DFT results

crystal; space group; case; theory; remark; result
the gas-phase dissociative ionization e⁻ + AlMe3(NCMe) → AlMe2(NCMe) + CH3⁺ + 2 e⁻; -; NCMe: acetonitrile; ωB97M-V//ωB97X-D3(BJ); not checked against measurements; thermochemical onset at 0 K 12.93 eV
the gas-phase ion-pair formation e⁻ + AcOtBu → OtBu⁻ + CH3CO⁺ + e⁻; -; parent molecule: tert-butyl acetate; ωB97M-V//ωB97X-D3(BJ); not checked against measurements; thermochemical onset at 0 K 9.33 eV
zinc-blende AlAs; F-43m; O on As's site, charge -1; r2SCAN; such values missed their lab check, which had only other elements; "initial-state Al 2p core-level binding-energy shift relative to the perfect crystal, averaged over 2 atoms 1.8 Å from the defect center 0.18 eV; initial-state chemical shift of the aluminum 2p binding energy for one atom 2.0 Å from the centre of the defect, referenced to the perfect lattice 0.10 eV; initial-state chemical shift of the aluminum 2p binding energy for one atom 3.1 Å from the centre of the defect, referenced to the perfect lattice -0.76 eV; initial-state chemical shift of the aluminum 2p binding energy for one atom 3.9 Å from the centre of the defect, referenced to the perfect lattice -0.30 eV; initial-state Al 2p core-level binding-energy shift relative to the perfect crystal, averaged over 2 atoms 4.1 Å from the defect center -0.38 eV; initial-state Al 2p core-level binding-energy shift relative to the perfect crystal, averaged over 2 atoms 5.4 Å from the defect center -0.42 eV"
cobalt disilicide (CoSi2); Fm-3m; random distribution of Ge on the Si sublattice, Si-site fraction 4%, overall site fraction 2.9/100; PBEsol; -; "atomic RMSD from ideal lattice sites 0.02 Å; largest principal strain against the perfect crystal at equal volume (in any cell, uncertain by up to 2 points) 0.4 %"
wz-AlN:Mg,Hf with 25% Mg and 25% Hf as percentages of all cation sites; -; fully relaxed, single Al24Mg12Hf12N48 SQS; r²SCAN+rVV10; this method missed its lab check; electromechanical coupling coefficient k_t² 34.7 %
Ta vacancy on the Si/Ta-terminated (110) surface of CuAl2-type Ta2Si; -; ideal surface with the energetically preferred termination; PBEsol; "not checked against measurements; this ideal face wouldn't be stable in equilibrium"; 300 °C effective formation energy referred to the bulk crystal at stoichiometry 0.17 eV
Se-substitutional P in freestanding ML 1T-PtSe2; -; -; r²SCAN+rVV10; "a lower bound, as the guest's own compounds aren't counted; not checked against measurements"; "formation energy of the neutral defect under Pt-rich conditions, with P from black P 0.39 eV; formation energy of the neutral defect under Se-rich conditions, with P from black P 0.92 eV"
H⁺ fragment ion production via e⁻ + C6HF5 → C6F5 + H⁺ + 2e⁻ in the gas phase; -; parent molecule: pentafluorobenzene; r²SCAN-D4//ωB97X-D3(BJ); -; thermochemical onset at 0 K 18.44 eV
monoclinic hafnium dioxide; P21/c; substitutional C impurity at the O site (CO), O site with 3 Hf ligands, mean bond length 2.08 Å, net spin moment 1 μB when the charge is +3 and 0 μB when it is +2; r2SCAN; "it has rearranged away from the named sites; one charge is never the lowest (negative U); the spin is unsure; the host also self-traps holes; such energies were too low in their lab check"; "vertical emission energy for radiative capture of a hole by the defect in charge state +2 1.10 eV; E_opt (vertical), hole photoionization to the valence band from charge +3 3.29 eV"
uncovered (0001) face of cobalt; -; S atom (bonded to H and C, and to 2 Co of the surface) of intact adsorbed EtSH, coverage 1.19 × 10¹⁴ cm⁻²; PBEsol ΔSCF on r²SCAN+rVV10 geometries; "not checked against measurements; at best metastable, as a reacted form is lower"; core-level S 2p3/2 binding-energy shift (relative to S bonded to H and C in gaseous EtSH, after adding the adsorbate-free surface's work function) -0.30 eV
dissociation of ScCl3(C2H4)⁻ into ScCl2(C2H4) and Cl⁻ in the gas phase; -; -; ωB97M-V//ωB97X-D3(BJ); not checked against measurements; energy change on dissociation at 0 K 2.86 eV
pseudomorphic Ni/Al(110); -; -; r²SCAN+rVV10; "this method missed its lab check on wetting; two layers have merged into one denser, buckled layer; includes a change of the substrate itself; a form with a torn or sheared substrate is lower"; "per-atom energy of added monolayer 3 with the unstrained bulk metal as zero -0.27 eV; energy to add 3 monolayers together from the unstrained bulk metal, per cell with one atom in each 0.19 eV"